DFT results

RPBE predicts that a film with its surfaces parallel to the (110) planes of intermetallic MgAg₂La (slab thickness of about 10 Å, indexed in the ordered cell, La atoms nearest the surface replaced with Pb) has a density of states N(E) averaged over approximately E_F ± 0.2 eV of 0.286 states/eV per atom.

PBEsol gives a (110)-oriented cubic intermetallic Na₂CdPb surface (F-43m, #216) (t_film = 8.0 Å) a density of states N(E) averaged over approximately E_F ± 0.2 eV of 0.474 states/eV per atom.

RPBE gives a (001)-oriented monoclinic intermetallic Ta₆Mo surface (C2/m, #12) (t_film = 14.5 Å) a density of states N(E) averaged over approximately E_F ± 0.2 eV of 1.055 states/eV per atom.

PBEsol gives the (10-10) face of hexagonal niobium chromium germanide (NbCrGe) (P-62m, #189) (t_film = 5.8 Å) (remark: doubtful) a density of states N(E) averaged over approximately E_F ± 0.2 eV of 0.959 states/eV per atom.

PBEsol gives a (10-10)-oriented Fe2P-type Pt₂Ge surface (t_film = 11.8 Å) a density of states N(E) averaged over approximately E_F ± 0.2 eV of 0.323 states/eV per atom.

PBEsol predicts that monoclinic zirconium cobalt phosphide (Zr₂CoP) (P2₁/m, #11) has a density of states N(E) averaged over approximately E_F ± 0.2 eV of 0.842 states/eV per atom.

r²SCAN predicts that the (010) surface of AgInBi (Imm2) (10.6 Å film) has a density of states N(E) averaged over approximately E_F ± 0.2 eV of 0.531 states/eV per atom.

revPBE gives TaSiC2 (P3m1) a density of states N(E) averaged over approximately E_F ± 0.2 eV of 0.491 states/eV per atom and an avg. Fermi velocity v_F of 3.257 10⁵ m/s.

PBE predicts that the (10-10) face of hexagonal palladium nickel silicide (PdNiSi) (P-62m, #189) (t_film = 5.3 Å) has a density of states N(E) averaged over approximately E_F ± 0.2 eV of 0.416 states/eV per atom.

PBE gives a (010)-oriented orthorhombic ordered BaSi₁.₅Ge₀.₅ surface (Imm2, #44) (t_film = 7.1 Å) a density of states N(E) averaged over approximately E_F ± 0.2 eV of 0.426 states/eV per atom.

PBE gives the (001) surface of rock-salt ZrN (Fm-3m) (9.2 Å film) a density of states N(E) averaged over approximately E_F ± 0.2 eV of 0.448 states/eV per atom.

LDA gives the (100) surface of Sc2Ni2Sn (P4/mbm) (3.5 Å film) a density of states N(E) averaged over approximately E_F ± 0.2 eV of 0.710 states/eV per atom.

SCC-DFTB (tight binding) gives a (111)-oriented Ag surface (t_film = 11.7 Å) a density of states N(E) averaged over approximately E_F ± 0.2 eV of 0.356 states/eV per atom.

rSCAN predicts that Pd has a density of states N(E) averaged over approximately E_F ± 0.2 eV of 1.992 states/eV per atom and an avg. Fermi velocity v_F of 3.009 10⁵ m/s.

r²SCAN gives a (0001)-oriented hexagonal Ti surface (P6/mmm, #191) (t_film = 9.3 Å) a density of states N(E) averaged over approximately E_F ± 0.2 eV of 0.955 states/eV per atom.

PW91 predicts that the (001) surface of B20 MnSi (P213) (4.4 Å film) has a density of states N(E) averaged over approximately E_F ± 0.2 eV of 0.619 states/eV per atom, a near-E_F spin polarization of -27.77 % and a largest atomic spin magnetic moment of 2.593 μ_B.

PBE gives a (10-10)-oriented L11 CuPt surface (R-3m, #166) (t_film = 3.9 Å) a density of states N(E) averaged over approximately E_F ± 0.2 eV of 0.870 states/eV per atom.

PBEsol predicts that hexagonal close-packed Rh has a density of states N(E) averaged over approximately E_F ± 0.2 eV of 1.627 states/eV per atom.

PBE+D3(BJ) gives an ultrathin sheet of monoclinic TaHf₃SSe₇ (Cm, #8) (2-layer stack) a density of states N(E) averaged over approximately E_F ± 0.2 eV of 0.317 states/eV per atom.

LDA gives a (110)-oriented tetragonal intermetallic TiCu surface (P4/mmm, #123) (t_film = 3.7 Å) a density of states N(E) averaged over approximately E_F ± 0.2 eV of 1.536 states/eV per atom.

PBEsol predicts that Sn2CGe (P3m1) has a density of states N(E) averaged over approximately E_F ± 0.2 eV of 0.211 states/eV per atom and an avg. Fermi velocity v_F of 4.070 10⁵ m/s.

PBEsol gives a (11-20)-oriented rhombohedral intermetallic Ag₂Al₅ surface (R-3m, #166) (t_film = 7.2 Å) a density of states N(E) averaged over approximately E_F ± 0.2 eV of 0.348 states/eV per atom.

PBEsol gives α-Sn (Fd-3m) (remark: doubtful) a density of states N(E) averaged over approximately E_F ± 0.2 eV of 0.069 states/eV per atom.

PBEsol gives a (100) film of WGeSi (about 8 Å thick, with Ta for the outermost Ge) a density of states N(E) averaged over approximately E_F ± 0.2 eV of 0.698 states/eV per atom.

r²SCAN gives a (100)-oriented tetragonal intermetallic NiAgCu₂ surface (I-4m2, #119) (t_film = 3.7 Å) a density of states N(E) averaged over approximately E_F ± 0.2 eV of 0.580 states/eV per atom.

PBEsol predicts that the (11-20) face of hexagonal manganese cobalt germanide (MnCoGe) (P6₃/mmc, #194) (t_film = 6.0 Å) has a density of states N(E) averaged over approximately E_F ± 0.2 eV of 0.915 states/eV per atom and a largest atomic spin magnetic moment of 2.855 μ_B.

revPBE predicts that InBP2 (R3m) has a density of states N(E) averaged over approximately E_F ± 0.2 eV of 0.067 states/eV per atom.

PBEsol gives a film with its surfaces parallel to the (110) planes of intermetallic YNbPd (ca. 9 Å thick, outermost palladium exchanged for silver) a density of states N(E) averaged over approximately E_F ± 0.2 eV of 1.268 states/eV per atom.

r²SCAN gives the (010) face of monoclinic zirconium niobium molybdenum carbide (Zr₂NbMoC₄) (C2/m, #12) (t_film = 4.8 Å) a density of states N(E) averaged over approximately E_F ± 0.2 eV of 0.447 states/eV per atom.

r²SCAN gives the (001) face of orthorhombic titanium chromium nitride (Ti₂CrN₃) (Immm, #71) (t_film = 8.8 Å) a density of states N(E) averaged over approximately E_F ± 0.2 eV of 0.327 states/eV per atom, a near-E_F spin polarization of -2.00 % and a largest atomic spin magnetic moment of 2.510 μ_B.

MS2 gives tetragonal intermetallic LaAl₄ (I4/mmm, #139) a density of states N(E) averaged over approximately E_F ± 0.2 eV of 0.477 states/eV per atom.

r²SCAN+rVV10 gives the (110) face of tetragonal titanium tantalum niobium carbide (TiTaNbC₃) (I4mm, #107) (t_film = 8.9 Å) a density of states N(E) averaged over approximately E_F ± 0.2 eV of 0.244 states/eV per atom.